Computed values

compound, symmetry, system, method, remark, result
Si6CSn3Ge2, C2, -, DFT-r2SCAN, -, density of states within about 0.4 eV of the Fermi energy 0.066 states/eV per atom; highest phonon frequency at q = 0 for the cell used in the calculation 625.4 1/cm; mixing enthalpy with respect to C2 Si₆CGe₅ and C2 Si₆CSn₅ 56.84 meV per atom
CdAu2Ag6Zn3, C2/m, -, PBEsol+D3(BJ), -, density of states within about 0.4 eV of the Fermi energy 0.275 states/eV per atom
PtPd₂V, P4/mmm, -, rev-vdW-DF2, -, density of states within about 0.4 eV of the Fermi energy 1.039 states/eV per atom; spin polarization ratio near the Fermi energy 70.77 %; maximum local spin moment 1.306 μ_B
Ti₅ZrO₃, P31m, -, DFT-PBEsol, -, density of states within about 0.4 eV of the Fermi energy 0.445 states/eV per atom; shear modulus (VRH average) 103.3 GPa; Young's modulus (Voigt–Reuss–Hill average) 262.3 GPa; highest phonon frequency at q = 0 for the cell used in the calculation 514.5 1/cm; mixing enthalpy with respect to P3̄m1 Ti₂O and P3̄m1 Zr₂O 41.66 meV per atom; Hill-averaged Poisson ratio 0.270
CuLaO₃, R3̄c, -, r²SCAN+D3(BJ), -, density of states within about 0.4 eV of the Fermi energy 0.237 states/eV per atom
lautite (CuAsS), Pnma, -, TM, -, density of states within about 0.4 eV of the Fermi energy 0.093 states/eV per atom
Nb₂HfC₃, P3̄m1, -, DFT-r2SCAN, -, density of states within about 0.4 eV of the Fermi energy 0.267 states/eV per atom
CaLa3Al8, P3m1, -, r²SCAN+SOC, -, density of states within about 0.4 eV of the Fermi energy 0.557 states/eV per atom
Ta₂Y₄LaO₁₂, Cm, -, HISS+SOC, "doubtful: a missing or small moment may come from starting with too little spin, or none", density of states within about 0.4 eV of the Fermi energy 0.064 states/eV per atom
AuPt₄, I4/m, -, DFT (LDA), -, density of states within about 0.4 eV of the Fermi energy 1.273 states/eV per atom
Pt₁₀TaHf, C2/m, biaxially strained by -3% in the (001) plane, MS1, -, density of states within about 0.4 eV of the Fermi energy 0.726 states/eV per atom
copper germanium telluride, P31m, -, SOGGA, -, density of states within about 0.4 eV of the Fermi energy 0.443 states/eV per atom
BiZr₂Ti₂Sb, Cmcm, -, DFT (LDA), -, density of states within about 0.4 eV of the Fermi energy 1.061 states/eV per atom
monoclinic Nb₆C₅, -, -, vdW-DF3-opt2, -, density of states within about 0.4 eV of the Fermi energy 0.358 states/eV per atom
RhZrZn, P4/nmm, -, r²SCAN+rVV10, -, density of states within about 0.4 eV of the Fermi energy 0.573 states/eV per atom
Nb₂TaS₆, Cm, -, optPBE-vdW, -, density of states within about 0.4 eV of the Fermi energy 0.698 states/eV per atom; highest phonon frequency at q = 0 for the cell used in the calculation 378.6 1/cm; mixing enthalpy with respect to R3m TaS₂ and R3m NbS₂ -1.124 meV per atom
Pb₂SiGe₅, Cm, -, DFT-HSE06, -, density of states within about 0.4 eV of the Fermi energy 0.081 states/eV per atom; mixing enthalpy with respect to C2/m PbSi₃ and C2/m PbGe₃ 7.350 meV per atom
Cd₅ZnSe₆, C2, -, optPBE-vdW, -, density of states within about 0.4 eV of the Fermi energy 0.091 states/eV per atom; mixing enthalpy with respect to P6222 ZnSe and P6222 CdSe 5.399 meV per atom
PbAlAg₄Sr₂Ge₂, C2, -, r²SCAN+rVV10, -, density of states within about 0.4 eV of the Fermi energy 0.322 states/eV per atom; mixing enthalpy with respect to Imm2 SrAg₂PbGe and Imm2 SrAg₂AlGe -7.228 meV per atom
Ca2SnBi, P4/mmm, -, PBEsol+D3, -, density of states within about 0.4 eV of the Fermi energy 0.454 states/eV per atom
δ-InNi, Pm3̄m, -, DFT (LDA), -, density of states within about 0.4 eV of the Fermi energy 0.456 states/eV per atom
Al6MoWCo4, I4/mmm, -, DFT-r2SCAN, -, density of states within about 0.4 eV of the Fermi energy 0.459 states/eV per atom; spin polarization ratio near the Fermi energy 22.05 %; maximum local spin moment 0.616 μ_B
LaNiPdAs2, F222, -, optB88-vdW, -, density of states within about 0.4 eV of the Fermi energy 0.482 states/eV per atom
TaC, P-62m, -, HSE12, -, density of states within about 0.4 eV of the Fermi energy 0.287 states/eV per atom
Ta₂NbHfGe₂, Cmcm, -, DFT-PBEsol, -, "density of states within about 0.4 eV of the Fermi energy 0.471 states/eV per atom; shear modulus (VRH average) 63.98 GPa; Young's modulus (Voigt–Reuss–Hill average) 171.6 GPa; highest phonon frequency at q = 0 for the cell used in the calculation 270.9 1/cm; Hill-averaged Poisson ratio 0.341; speed of sound (longitudinal, polycrystalline) 4.625 km s⁻¹"
W₄Si₃C, Fmm2, -, OFR2, -, density of states within about 0.4 eV of the Fermi energy 0.347 states/eV per atom; mixing enthalpy with respect to P6̄m2 WC and P6̄m2 WSi 253.1 meV per atom
Al₂TiSr₃O₉, P3̄m1, biaxially strained by +1% in the (0001) plane, DFT-r2SCAN, -, density of states within about 0.4 eV of the Fermi energy 0.552 states/eV per atom; strain energy 2.524 meV per atom; average in-plane stress (tensile positive) 3.469 GPa
NbTa₂S₆, Cm, -, DFT (LDA), -, density of states within about 0.4 eV of the Fermi energy 0.664 states/eV per atom; mixing enthalpy with respect to R3m TaS₂ and R3m NbS₂ -0.556 meV per atom
Cu₂PtCo, C2/m, -, r²SCAN+rVV10, -, density of states within about 0.4 eV of the Fermi energy 0.490 states/eV per atom; spin polarization ratio near the Fermi energy -37.08 %; maximum local spin moment 2.033 μ_B
Ga₃Fe₂Ti₃, P6̄2m, -, DFT-PBEsol, -, density of states within about 0.4 eV of the Fermi energy 0.707 states/eV per atom; highest phonon frequency at q = 0 for the cell used in the calculation 281.9 1/cm
In₆SbAs₅, Cm, -, optB86b-vdW, -, density of states within about 0.4 eV of the Fermi energy 0.088 states/eV per atom
InScHf₆N₂, Amm2, -, TM, -, density of states within about 0.4 eV of the Fermi energy 0.621 states/eV per atom